Simulation summary

Calculations on Hg4SeTe3 (P-43m, No. 215) (-3.6% uniaxial strain parallel to [111]) with Stillinger-Weber (force field) yield a volume of 31.8 Å³ per atom.